First-principles data

With ωB97X-D3(BJ), we obtain for the gas-phase protolysis Mo((CH3)3CN)2Cl2 + N2H4 → Mo((CH3)3CN)2(NH2NH)Cl + HCl a ΔS_rxn at 298 K and 1 bar of -30.3 J/(mol K) and a zero-point energy difference (products minus reactants) of -10.6 kJ mol⁻¹.

Calculations on the reaction MoCl5(g) + Si2Cl6(g) → Mo(SiCl3)Cl4(g) + SiCl4(g) with ωB97X-D3(BJ) (remark: an atom bridges the metal and another atom in the product) yield a ΔS_rxn at 298 K and 1 bar of -13.7 J/(mol K) and a zero-point energy difference (products minus reactants) of 1.0 kJ mol⁻¹.

Calculations on the gas-phase oxidative addition RhCl3 + N2H4 → Rh(NH2)2Cl3 with ωB97X-D3(BJ) (remark: a ground state's spin is unsure) yield a ΔS_rxn at 298 K and 1 bar of -187.1 J/(mol K) and a zero-point energy difference (products minus reactants) of 2.7 kJ mol⁻¹.

With ωB97X-D3(BJ), we obtain for the gas-phase formation of SiHCl2OC(CH3)(O) and H2 from SiH2Cl2 and CH3C(O)OH by protonolysis a ΔS_rxn at 298 K and 1 bar of -44.0 J/(mol K) and a zero-point energy difference (products minus reactants) of -19.9 kJ mol⁻¹.

With ωB97X-D3(BJ), we obtain for the gas-phase oxygen transfer Pt(CH3)2(CO)2 + N2O → PtO(CH3)2(CO)2 + N2 (remark: a species has a lower, rearranged form) a ΔS_rxn at 298 K and 1 bar of 4.9 J/(mol K) and a zero-point energy difference (products minus reactants) of -6.7 kJ mol⁻¹.

Calculations on the ligand redistribution Ta(C2H5)F4(g) + Zn(C2H5)2(g) → Ta(C2H5)2F3(g) + Zn(C2H5)F(g) with ωB97X-D3(BJ) yield a ΔS_rxn at 298 K and 1 bar of -3.0 J/(mol K) and a zero-point energy difference (products minus reactants) of 0.5 kJ mol⁻¹.

Calculations on the gas-phase protolysis Cu(iPr-amd) + CH3CH(CH3)OH → Cu(CH3CH(CH3)O) + HiPr-amd (HiPr-amd: N,N'-diisopropylacetamidine, iPr-amd: N,N'-diisopropylacetamidinate) with ωB97X-D3(BJ) yield a ΔS_rxn at 298 K and 1 bar of 6.5 J/(mol K) and a zero-point energy difference (products minus reactants) of 1.8 kJ mol⁻¹.

Calculations on the abstraction reaction Nb(CH3)3Cl2 + SiCl3 → Nb(CH3)3Cl + SiCl4 in the gas phase with ωB97X-D3(BJ) yield a ΔS_rxn at 298 K and 1 bar of 9.9 J/(mol K) and a zero-point energy difference (products minus reactants) of -6.3 kJ mol⁻¹.